compound	space group	functional	interband ε2 (3 eV)	interband ε2 (5 eV)
Ta₂RuPd	P4/mmm, tetragonal	DFT (r2SCAN)	17	14
NbPt₆Ag	P4/mmm, tetragonal	DFT (r2SCAN)	19	6.3